Calculated properties

α-cristobalite SiO2(101) with 4.9 Si-H per nm², etch step (*O)3SiH + HF(g) + NH3(g) → (*O)2SiHF + *OH + NH3(g) (HF breaking the Si-O back bond, with NH3 as the proton's relay), cell area 1.63 nm² by RPBE//r²SCAN+rVV10 (remark: r2SCAN+rVV10 missed its lab check on barriers; a higher saddle may lie on the way; the saddle covers only a later part of the step; the saddle covers only part of the step) -> reverse barrier from the adsorbed products 0.16 eV
underdense amorphous InGaZnO4 of density 5.24 g/cm³, O atom (bonded to 2 In, 1 Ga and 1 Zn; 2.90 Å from the defect) at an O vacancy holding two H (charge 0; as two H on metals; the missing O was bonded to 2 Ga and 2 Zn; nearest metals Ga at 1.8 Å, Zn at 2.1 Å, Ga at 2.7 Å, Zn at 2.7 Å and Zn at 3.6 Å) by HSE06 on r²SCAN geometries (remark: such values missed their lab check; a learned potential made the glass; includes a lasting rearrangement of the glass) -> NQCC C_Q for ¹⁷O -2.51 MHz
bare Si(100), with buckled dimers (p(2×2)), surface Si atom (bonded to 3 Si, and to Ti of the adsorbate; 0.3 Å below the adsorbate-free surface's top heavy atom; one of 2 alike) beside reacted TiI4 (split into I3Ti (on Si) and I (on Si)), coverage 0.85 per nm² by r²SCAN+rVV10 (remark: other products may be lower) -> minimum bond distance r_min(Si–Si) 2.35 Å, longest Si-Si bond distance 2.41 Å, Si–Ti bond length to the adsorbate 2.46 Å
amorphous HfO2 with 6.7 OH per nm², reaction O-H* + HfCl4 → O-HfCl3* + HCl at a full inhibitor layer of aniline (bound by aniline + OH* → C6H6N* + H2O; 4.2 per nm²), less one molecule per cell,, 1.19 nm² cell by optB88-vdW//r²SCAN+rVV10 (remark: not checked against measurements; one patch of a glass that a learned potential made) -> reaction energy from the separated reactants to the separated products -0.61 eV